[PBE+D3(BJ)] hexagonal VScSe2Te2 [P-6m2, No. 187]: lattice constant a = 3.432 Å, lattice parameter c = 13.61 Å
[r2SCAN] full-Heusler AlRu2Ti(110) surface, d_slab = 4.3 Å: N(E) within ~0.2 eV of EF = 1.006 states/eV per atom
[r2SCAN] 3R-NbSe2 [R3m], sheet, 1 layer: N(E) within ~0.2 eV of EF = 0.865 states/eV per atom
[PET-OMat-S (machine-learned potential)] tetragonal Bi2O2Se (bismuth oxyselenide) [I4/mmm, No. 139], (101) face, d_slab = 11.2 Å: specific surface energy = 0.4 J m-2
[rev-vdW-DF2] monoclinic W2Nb2S3Se4Te [Cm, No. 8]: cell volume per atom = 21 Å³ per atom
[HSE06] LiAlH4 [P-43m], (110) surface, 11.3 Å film: calculated band gap = 5.0 eV
[r2SCAN+D3(BJ)] trigonal GeSSe [P3m1, No. 156], two-dimensional structure, 2-layer slab (remark: doubtful): conduction band minimum below the vacuum level = 6.1 eV
[LDA] TaMoS4 [P-6m2], neutral Ta vacancy, 24-atom cell: N(E) within ~0.4 eV of EF = 0.269 states/eV per atom
[r2SCAN] Mn2Fe2Co [C2/m]: magnetic moment = 2.0 μB/atom
[revTPSS] Mg4SO3 [Pm-3m]: cell volume per atom = 12 Å³ per atom
[PBE] InBi (indium bismuthide), (110) thin film, thickness ≈ 10 Å, As substituted for the outermost Bi: conduction band minimum below the vacuum level = 4.4 eV
[PET-OMAD-S (machine-learned potential)] monoclinic Al2Ga5In3Sb10 [Pm, No. 6]: GH = 24.06 GPa, VRH-averaged elastic modulus E = 61.58 GPa, highest Gamma-point phonon wavenumber of the calculated cell = 313.1 cm⁻¹, excess enthalpy over a mechanical mixture of Cm Ga4AlSb5 and Cm In4AlSb5 = 5.997 meV/atom, Poisson's ratio from the Hill-averaged bulk and shear moduli = 0.280, empirical Vickers hardness estimate = 3.633 GPa
[r2SCAN] rhombohedral BiFeO3 [R3c]: calculated largest eigenvalue gap in the neighborhood of the Fermi level = 1.941 eV, calculated ε(lowest unoccupied) − ε(highest occupied) = 1.941 eV
[PBEsol] tetragonal NiBe3 [I4/mmm, No. 139]: formation energy from the elements = -0.3 eV atom⁻¹
[PBE] trigonal Nb4Ta2C3 [P-3m1, No. 164], Mn(Ta), 12.5% Mn substitution: lattice constant a = 3.121 Å, lattice parameter c = 14.88 Å, average distance from the impurity site to the 3 nearest atoms = 2.089 Å, relative variation of the volume per atom = -1.038 %
[PBEsol] rhombohedral CoPtO2(11-20) surface [R-3m, No. 166], d_slab = 4.2 Å: N(E) within ~0.2 eV of EF = 0.889 states/eV per atom
[PBE] wolframite InTaO4 [P2/c], neutral O vacancy (next to 1 Ta), 24-atom cell, from the pure elements: defect formation energy = 4.6 eV
[rev-vdW-DF2] trigonal Ga3InSe4 [P3m1, No. 156], neutral V(Se) (site 4 of 4), vs. pure elements, 32 atoms/cell (remark: doubtful: it includes the strain energy of another functional's geometry): defect formation energy = 2.8 eV
[PET-OMat-S (machine-learned potential)] hexagonal ZnAl [P-6m2, No. 187], In(Al), 1 out of 18: substitution energy E_sub = 0.6 eV
[PBEsol+D3] triclinic Ga4Al2P3As3 [P1, No. 1] (remark: doubtful): CBM effective mass = 0.35 m0
[PBEsol] Ga4PbSi [R3m]: N(E) within ~0.4 eV of EF = 0.425 states/eV per atom
[PET-OMAD-S (machine-learned potential)] trigonal Sc5YN6 [P-3m1, No. 164], neutral Li(i), vs. pure elements, 36 atoms/cell: defect formation energy = 2.2 eV
[MACE-MPA-0 (machine-learned potential)] rhombohedral Pb5S3Te2 [R-3m, No. 166]: GH = 21.92 GPa, VRH-averaged elastic modulus E = 56.25 GPa, second-order elastic constant C11 = 71.27 GPa, second-order elastic constant C12 = 25.48 GPa, second-order elastic constant C13 = 34.00 GPa, second-order elastic constant C33 = 59.82 GPa
[MACE-MPA-0 (machine-learned potential)] hexagonal SnSiC2 [P63mc, No. 186]: cell volume per atom = 14 Å³ per atom